Simulation summary

compound & symmetry & theory & density of states N(E) averaged over approximately E$_{F}$ ± 0.4 eV [states/eV per atom] \\
\hline
ZrTiTa2Si8 & C2 & WC & 0.417 \\